Computed values

crystal, symmetry, case, functional, remark, result
Si, -, "interstitial silicon adjacent to a substitutional germanium atom (Siᵢ–Ge_Si), charge +1, spin 1/2, about Cs symmetry, nucleus: Si with 4 Si at 2.35 to 2.37 Å, 4.47 Å from the atom with the most spin", PBEsol on HSE06 geometries, this charge is never the stable one, net spin on the atom (in its Voronoi cell) 0.020 electrons
4H-SiC, P6₃mc, "silicon vacancy adjacent to a fluorine substitutional on carbon (V_Si–F_C), 4H polytype, charge 0, spin 1/2, on the hexagonal site of C and the quasi-cubic site of Si, about C1 symmetry, nucleus: Si with 4 C at 1.83 to 1.90 Å, 1.83 Å from the atom with the most spin, the 3rd highest in isotropic coupling's size of 3 such", HSE06 hybrid DFT, -, net spin on the atom (in its Voronoi cell) 0.014 electrons; net s spin on the atom (in its PAW sphere) -0.003 electrons; net p spin on the atom (in its PAW sphere) -0.006 electrons; net d spin on the atom (in its PAW sphere) 0.011 electrons